{"formula": "monoclinic Ag3Cu3Sb2Sn2", "sg": "Pm, no. 6", "xc": "AM05", "remark": "doubtful: it includes the strain energy of another functional's geometry", "Ag3SnSb–Cu3SnSb mixing energy (P21/m endmembers as reference) [meV atom⁻¹]": 24.51}